First-principles data

trigonal Nb<sub>2</sub>Pt<sub>3</sub>S<sub>6</sub>Se<sub>4</sub> (P3m1, trigonal), neutral vacancy on the S sublattice (site 1 of 6), supercell size: 45 atoms, reference: pure elements
functional: r2SCAN+D3(BJ)
E<sub>f</sub>: 2.2 eV

rhombohedral Ag<sub>6</sub>Cu (R-3, rhombohedral), neutral interstitial Ne atom, 28-atom simulation cell, Cu-rich chemical potentials
functional: DFT (PBEsol)
E<sub>f</sub>: 4.4 eV